Computed values

Compound, Symmetry, Theory, Result
Ca3La2PuN6, C2/m, r2SCAN meta-GGA, average Ca Bader charge 1.46 e; average La Bader charge 1.81 e; average Pu Bader charge 2.14 e; average N Bader charge -1.69 e
orthorhombic Rb2AgBr2Cl2, "Pmm2, orthorhombic", r2SCAN+rVV10, average Rb Bader charge 0.86 e; average Ag Bader charge 0.67 e; average Br Bader charge -0.54 e; average Cl Bader charge -0.65 e
triclinic RuMo2S4, "P-1, triclinic", r2SCAN meta-GGA, average Ru Bader charge 0.43 e; average Mo Bader charge 1.21 e; average S Bader charge -0.71 e
tetragonal Ca2CoGa4Ge2, "I4/mmm, tetragonal", r2SCAN meta-GGA, average Ca Bader charge 1.33 e; average Co Bader charge -0.62 e; average Ga Bader charge 0.15 e; average Ge Bader charge -1.32 e
L10 PtHg, -, r2SCAN meta-GGA, average Pt Bader charge -0.28 e; average Hg Bader charge 0.28 e
Ca2Pt4AlGe3, P-4m2, r2SCAN meta-GGA, average Ca Bader charge 1.45 e; average Pt Bader charge -1.42 e; average Al Bader charge 1.93 e; average Ge Bader charge 0.28 e
Ni6GeSe2, I4mm, r2SCAN meta-GGA, average Ni Bader charge 0.11 e; average Ge Bader charge 0.21 e; average Se Bader charge -0.43 e
hexagonal Mg7Bi, "P-6m2, hexagonal", r2SCAN meta-GGA, average Bi Bader charge -2.60 e
LaCrO4Cl, C2/m, r2SCAN meta-GGA, average La Bader charge 2.26 e; average Cr Bader charge 2.22 e; average Cl Bader charge -0.71 e; average O Bader charge -0.94 e
Rb3NiO2, P41212, r2SCAN meta-GGA, average Rb Bader charge 0.78 e; average Ni Bader charge 0.29 e; average O Bader charge -1.32 e
hexagonal Rb6ZnTe4, "P63mc, hexagonal", r2SCAN+rVV10, average Rb Bader charge 0.76 e; average Zn Bader charge 0.57 e; average Te Bader charge -1.29 e
cubic Mo3Cr3C, "Fd-3m, cubic", r2SCAN meta-GGA, average Mo Bader charge 0.47 e; average Cr Bader charge 0.07 e; average C Bader charge -1.61 e
Fr3WF7, P4/mbm, r2SCAN+U, average Fr Bader charge 0.94 e; average W Bader charge 2.72 e; average F Bader charge -0.79 e
tetragonal Cr3RuRh2, "P4/mmm, tetragonal", r2SCAN meta-GGA, average Cr Bader charge 0.78 e; average Ru Bader charge -0.73 e; average Rh Bader charge -0.80 e
CaNiSi2O6 clinopyroxene, -, r2SCAN+U, average Ca Bader charge 1.64 e; average Ni Bader charge 1.40 e; average Si Bader charge 3.32 e; average O Bader charge -1.61 e
YAgSe2, R-3m, r2SCAN+rVV10, average Ag Bader charge 0.31 e; average Y Bader charge 1.98 e; average Se Bader charge -1.15 e
orthorhombic CsKMgH4, "Cmcm, orthorhombic", r2SCAN meta-GGA, average Cs Bader charge 0.74 e; average K Bader charge 0.81 e; average Mg Bader charge 1.65 e; average H Bader charge -0.80 e
tetragonal Heusler Rh2FeSb, -, r2SCAN meta-GGA, average Rh Bader charge -0.54 e; average Fe Bader charge 0.66 e; average Sb Bader charge 0.43 e
Ti3InN, Pm-3m, r2SCAN meta-GGA, average Ti Bader charge 1.19 e; average In Bader charge -1.52 e; average N Bader charge -2.04 e
monoclinic Zn2SnSb3, "Cc, monoclinic", r2SCAN+rVV10, average Zn Bader charge 0.27 e; average Sn Bader charge 0.34 e; average Sb Bader charge -0.29 e
monoclinic CsHgAsSe3, "P21/c, monoclinic", r2SCAN+rVV10, average Cs Bader charge 0.82 e; average Hg Bader charge 0.38 e; average As Bader charge 0.48 e; average Se Bader charge -0.56 e
Ag3US4, P2/c, r2SCAN meta-GGA, average Ag Bader charge 0.51 e; average U Bader charge 2.14 e; average S Bader charge -0.92 e
hexagonal Ni2P, -, r2SCAN meta-GGA, average Ni Bader charge 0.23 e; average P Bader charge -0.46 e
orthorhombic YScS3, "Pnma, orthorhombic", r2SCAN meta-GGA, average Y Bader charge 2.04 e; average Sc Bader charge 1.87 e; average S Bader charge -1.31 e